Simulation summary

rev-vdW-DF2 predicts that the EtCp-covered Ir(211) surface (2.2 ligands/nm²) with one H adatom added (supercell area of 1.82 nm²) has a shortest bond from adsorbate H to surface Ir of 1.61 Å.